DFT results

crystal  space group  method  result
TiMn₂AlC₂  #194  r²SCAN  nearest neighbours (Mn–C) 1.94 Å; nearest neighbours (Ti–C) 2.16 Å; nearest neighbours (Mn–Al) 2.71 Å
LiCuAl₂S₄  #82  HSE  theoretical least direct gap 3.62 eV; theoretical band gap with spin-orbit coupling 3.60 eV
Yb₅Pd₂  #15  r²SCAN  states at the Fermi level per eV per atom of its element (Yb 5d) 0.39; states at the Fermi level per eV per atom of its element (Yb 4f) 0.65; states at the Fermi level per eV per atom of its element (Pd 4d) 0.097
Ca₂CoHfO₆  #14  HSE  sizes of the largest moments within atomic spheres (Co) 0.99 μB
alpha-CrPO4-type SrCo₂Fe(PO₄)₃  -  r²SCAN+U  bulk modulus 117 GPa
Tl₃CmS₃  #11  r²SCAN+rVV10  electrons per atom (filled shells, S 3p) 4.6; band centre from the valence band top (filled shells, S 3p) -2.07 eV
C₁₄H₁₁N₅  #2  r²SCAN+rVV10  mean Bader basin volume (C) 9.3 Å³; mean Bader basin volume (H) 6.2 Å³; mean Bader basin volume (N) 16.4 Å³
CsAgZrTe₃  #11  r²SCAN+rVV10  electrons per atom (filled shells, Cs 5p) 6.0; band centre from the valence band top (filled shells, Cs 5p) -9.12 eV; electrons per atom (filled shells, Ag 4d) 9.9; band centre from the valence band top (filled shells, Ag 4d) -4.61 eV; electrons per atom (filled shells, Zr 4d) 2.8; band centre from the valence band top (filled shells, Zr 4d) -2.82 eV
Y2Ag3AuAl4  P-4m2  r²SCAN  interband ε2 (0.5 eV) 54; interband ε2 (0.75 eV) 36; interband ε2 (1 eV) 26; interband ε2 (1.25 eV) 20; interband ε2 (1.5 eV) 17; interband ε2 (2 eV) 7.3
CsPdCl3  Ibam  r²SCAN+rVV10  elastic constant (C44) 1.9 GPa; elastic constant (C55) 4.0 GPa; elastic constant (C66) 16.7 GPa
Ti6Rh5Cu  Immm  r²SCAN  electrons per atom (filled shells, Ti 3d) 2.8; band centre from the Fermi level (filled shells, Ti 3d) -2.48 eV; electrons per atom (filled shells, Rh 4d) 8.3; band centre from the Fermi level (filled shells, Rh 4d) -3.54 eV; electrons per atom (filled shells, Cu 3d) 9.7; band centre from the Fermi level (filled shells, Cu 3d) -3.57 eV
Sc₂CH₂  #164  r²SCAN  reflectance (450 nm) 32 %; reflectance (550 nm) 43 %; reflectance (633 nm) 35 %; reflectance (650 nm) 35 %
CuRh(SO₄)₂  #12  r²SCAN  net moment 0.00 μB per atom
KCrCl₂F  #123  r²SCAN+U  plasma frequency 0.33 eV; rms Fermi velocity 1.55 ×10⁵ m/s; resistivity times mean free path 762 ×10⁻¹⁶ Ω m²; lowest plasma frequency 0.07 eV; highest plasma frequency 0.40 eV; resistivity times mean free path along best axis 519 ×10⁻¹⁶ Ω m²
Sr₃Cu₂Ga₄  #12  r²SCAN  resistivity times mean free path along worst axis 58.8 ×10⁻¹⁶ Ω m²
Ca₆AuGa₅  #65  r²SCAN  nearest neighbours (Ca–Ga) 3.11 Å; nearest neighbours (Ca–Au) 3.12 Å
IrPd4Zn5  P4/mmm  r²SCAN  plasma frequency 5.66 eV; rms Fermi velocity 8.23 ×10⁵ m/s; resistivity times mean free path 13.2 ×10⁻¹⁶ Ω m²; lowest plasma frequency 4.63 eV; highest plasma frequency 6.11 eV; resistivity times mean free path along best axis 11.0 ×10⁻¹⁶ Ω m²
Y₃Ag₂Si₄  #12  r²SCAN  absorption of a small sphere in water (400 to 700 nm) 16 μm²/μm³; absorption of a small sphere in water (700 to 1350 nm) 6.1 μm²/μm³
ZrSi₂ (zirconium disilicide)  #180  r²SCAN  plasma frequency 4.78 eV; rms Fermi velocity 6.10 ×10⁵ m/s; resistivity times mean free path 13.6 ×10⁻¹⁶ Ω m²; lowest plasma frequency 4.16 eV; highest plasma frequency 5.06 eV; resistivity times mean free path along best axis 12.1 ×10⁻¹⁶ Ω m²
Ag₅Au₄Al₂  #10  r²SCAN  field gradient Vzz (Al) -0.97 ×10²¹ V/m²; field gradient's asymmetry (Al) 0.82; quadrupole coupling size (Al) 3.44 MHz; highest NQR line (Al) 0.937 MHz
KNb₂PS₁₀  #29  HSE  theoretical band gap 2.39 eV
AcFePH  #129  r²SCAN  resistivity times mean free path along worst axis 174 ×10⁻¹⁶ Ω m²; spin polarisation of current -18 %
Zr₂Ir₃In₂  #166  r²SCAN  states at Fermi level with spin-orbit coupling 0.28 per eV per atom
Ca₂MgZn₅  #63  r²SCAN  interband ε2 (3 eV) 7.3; interband ε2 (5 eV) 3.8